Computed values

crystal & space group & case & functional & result \\
\hline
zirconium tin platinum selenide (ZrSn$_{2}$PtSe$_{8}$) & - & freestanding sheet, isotropic in-plane strain of +0.75% & GGA-PBEsol & E(ε) − E(0) 0.843 meV atom⁻¹; mean in-plane 2D stress (positive = tensile) 0.532 N/m \\
α-cristobalite silica & P4$_{1}$2$_{1}$2 & shear strain of +0.75% between the [110] and [001] directions & MACE-MPA-0+D3(BJ) (machine-learned potential) & E(ε) − E(0) 0.169 meV atom⁻¹; shear stress component 0.517 GPa \\